DFT results

When SbB$_{2}$O$_{3}$F$_{3}$ in C2, #5 is calculated with r2SCAN+rVV10, the ρ is 3.72 g/cm³, the energy relative to competing phases is 32 meV atom⁻¹ and the cohesive energy per atom is 5.47 eV/atom.